Computed values

Crystal	Space group	Functional	D(E) averaged from about 0.2 eV below to about 0.2 eV above E$_{F}$ [states/eV per atom]	Direction-averaged ω$_{p}$ [eV]	Direction-averaged ρλ [10⁻¹⁶ Ω m²]
TiAl5	Amm2	DFT (r2SCAN)	0.541	5.435	11.09